r2SCAN+rVV10 predicts that an O atom (in C5MoO5; bonded to C; O-C 1.14 Å; one of 2 alike) of the adsorbed product of the step Mo(CO)6 → Mo(CO)5* + CO* on clean Pt(111) (surface coverage 0.94 nm⁻²) (remark: the program warned about the relaxation's electronic state; the product may have lower forms) has a z coordinate relative to the highest non-hydrogen atom of the slab without adsorbate of 3.2 Å.

r2SCAN+rVV10 on rescaled rev-vdW-DF2 geometries gives Ru in place of one Si atom 2.7 Å below the Si-terminated hexagonal MoSi2(10-11) surface (remark: the same calculation in rev-vdW-DF2 missed its lab check on pure metals) a formation energy of substitutional Ru on the Si site (referenced to the elemental solids) of 1.57 eV and an impurity segregation energy, E(this site) − E(same site type 4.5 Å deep) of -0.72 eV.

ωB97X-D3(BJ) gives gaseous BBr⁻ (doublet, anion of: boron monobromide) an interatomic distance d(B-Br) of 2.111 Å.

rev-vdW-DF2 gives the band of the scissor of NH2 bonded to Si (6 modes per cell) at the reacting site after the step N-H* + MoF6 → N-MoF5* + HF on β-Si3N4(0001) with 6.0 NH2/nm² and 6.0 NH/nm² (1.5 nm² supercell) (remark: such values missed their lab check in r2SCAN+rVV10; the product may have lower forms) a harmonic freq. (intensity-weighted avg.) of 1502 cm-1.